Calculated properties

- atomic F on C-precovered Ir(111) (3.9 C/nm²), 1.03 nm² cell: r²SCAN+rVV10//rev-vdW-DF2 (remark: the same calculation in rev-vdW-DF2 missed its lab check on clean surfaces; the search may have missed a lower arrangement of the layer) adsorption energy (negative if bound) -3.47 eV, change in adsorption energy from the clean surface (positive if weaker) 0.04 eV
- reaction Mo((CH3)3CN)2(N(CH3)2)(NH)* → Mo((CH3)3CN)2(N(CH3)2)* + NH* on Mo/N-terminated β-Mo2N(001): harmonic transition-state theory on optB88-vdW//rev-vdW-DF2 (remark: the same calculation in rev-vdW-DF2 missed its lab check on barriers; the program warned about an electronic state) log10 of the forward rate constant in s⁻¹ (200 °C) 1.3, log10 of the forward rate constant in s⁻¹ (300 °C) 3.3, log10 of the forward rate constant in s⁻¹ (400 °C) 4.7, log10 of the backward rate constant in s⁻¹ (300 °C, per site at unit coverages) 3.7
- gaseous RuBr2⁺, quartet, cation of: ruthenium dibromide: PBE0-D3(BJ)//ωB97X-D3(BJ) (remark: a ground state's spin is unsure) electronic energy of the sextet relative to the quartet 0.00 eV
- Fe–Tc pair (neutral atoms, isolated), lowest electronic state found, relative to the separate atoms: scalar-relativistic r²SCAN (remark: not checked against measurements) interaction energy (0.25 Å apart) 11324.3 eV, interaction energy (0.3 Å apart) 7317.9 eV, interaction energy (0.35 Å apart) 4895.5 eV, interaction energy (0.4 Å apart) 3410.5 eV, interaction energy (0.45 Å apart) 2434.2 eV, interaction energy (0.5 Å apart) 1780.3 eV
- bixbyite In2O3 (Ia-3), Ta on In's site, C2-symmetric In site, charge +2, no free-carrier scattering, 1e20 defects/cm³, 300 K, relaxation-time approximation: HSE06 (partly with r²SCAN force constants) + T-matrix and Boltzmann transport (remark: the same calculation in r2SCAN missed its lab check on dopants that give free carriers; the defect's scattering is probably a little low) phonon frequency (below which 50% of the heat is carried) 1.4 THz, phonon mean free path (below which 50% of the heat is carried) 120 nm
- unsupported 8-cation-layer ZrO₂ (100) slab cleaved from the tetragonal P42/nmc phase, indexed on a 3.6 × 3.6 × 5.2 Å cell, with 2 H2O taken up on each face per 37 Å² cell: r²SCAN+rVV10 (remark: not checked against measurements) energy relative to the bulk monoclinic (P21/c) phase and free H2O at 0 K 152.5 meV per cation, energy of the crystal that it was cut from relative to the bulk monoclinic (P21/c) phase 60.9 meV per cation
- CH₂C(CH)O* → CH₂C(C)O* + H* on Pt(111): r²SCAN+rVV10//rev-vdW-DF2 (remark: the same calculation in rev-vdW-DF2 missed its lab check) activation barrier from the adsorbed reactant 0.42 eV
- bond-breaking step that turns adsorbed Ti(NH₂)I₃ into adsorbed Ti(NH₂)I₂ plus iodine adatom on N/Ti-terminated TiN(100): optB88-vdW//rev-vdW-DF2 (remark: the same calculation in rev-vdW-DF2 missed its lab check; no saddle was found on the path) energy of the proposed path's top above the adsorbed reactant 0.65 eV
- monoclinic hafnium oxide (No. 14), complex of a H interstitial defect and substitutional C on the O site, charge 0, spin 1/2, on the O site with 3 Hf at a mean 2.08 Å, about C1 symmetry, nucleus: H with 1 C at 1.10 Å and 1 Hf at 2.24 Å, part of the defect, 1.1 Å from the atom with the most spin: DFT-HSE06 (remark: this charge is never the stable one) principal ¹H hyperfine value (smallest in size) -5.43 MHz, principal ¹H hyperfine value (middle in size) -33.6 MHz, principal ¹H hyperfine value (largest in size) -67.7 MHz
- CHNC(CH₃)NC + O → CNC(CH₃)NC + OH reaction with all species adsorbed on Ru(0001): r²SCAN+rVV10//rev-vdW-DF2 (remark: the same calculation in rev-vdW-DF2 missed its lab check) activation barrier from the separately adsorbed reactants 1.59 eV
- a-InGaZnO₄ (cooling rate 270 K/ps), O atom (bonded to 3 In at 2.07 to 2.13 Å), defect-free, quenched sample 1: HSE06 on r²SCAN geometries (remark: such values missed their lab check; a learned potential made the glass) quadrupole coupling C_Q of ¹⁷O 5.01 MHz
- w-aluminum nitride, complex of a vacant Al site and substitutional Be on the Al site, net spin 0 μB at charge 0 and 1 μB at charge -1: HISS (remark: the spin is unsure; may be a broken-symmetry spin state; this method missed its lab check) transition level above valence band (0/-1) 2.12 eV, transition level below conduction band (0/-1) 4.50 eV
- OH-terminated amorphous SiO₂ (4.1 OH nm⁻²), dicarbonyl(cyclopentadienyl)(ethyl)ruthenium adsorbed on a full inhibitor layer of (dimethylamino)trimethylsilane (bound by SiMe3(NMe2) + H* → SiC3H9* + C2H7N; 2.8 per nm²), less one molecule per cell,, 1.45 nm² cell, gas at 10 Pa: transition-state theory on r²SCAN+rVV10 (remark: not checked against measurements; one patch of a glass that a learned potential made; the slab has a lower form; with estimated vibrations) log10 of the equilibrium fractional coverage by the intact molecule, ignoring reactions (250 °C) -8.1
- tetragonal HfO₂ in P42/nmc with Y at 6.25% and Si at 3.12% of the cation sites and O vacancies at 1.56% of the O sites for charge neutrality, stress-free, one quasi-random Hf29Y2SiO63 cell: r²SCAN+rVV10 (remark: not checked against measurements) mean optical permittivity 4.66
- perovskite SrTiO₃/SrZrO₃ (110) superlattice, 1 and 1 cation planes in turn, stress-free: DFT-PBEsol (remark: not checked against measurements) energy relative to 0.5 perovskite SrTiO3 + 0.5 perovskite SrZrO3 89.2 meV per formula unit
- CH₃ on clean W(110), coverage 0.88 per nm², intact: rev-vdW-DF2 shortest bond from adsorbate C to surface W 2.28 Å